Simulation summary

B3LYP-D4/C-PCM run on the second transition state in the aqueous cleavage of the Sc-O bond of Sc(OH)2(H2O)-OSc(OH)2(H2O) (a cluster model of Sc2O3) by HF, 3 further explicit waters, etchant at 1 mol/L, a path on which the metal first binds the new group; at this point: 2 H transfers finished: Sc–O(leaving group) distance = 2.359 Å, magnitude of the imaginary frequency ν‡ = 1149 1/cm